Computed values

Formula; Symmetry; Theory; Calculated smallest direct gap [eV]; measured
Pb3PO2F7; Pm; HSE06; 6.21; -
scheelite LiLuF₄; -; HSE06; 10.12; band gap = 10.4 eV (scheelite, single crystal)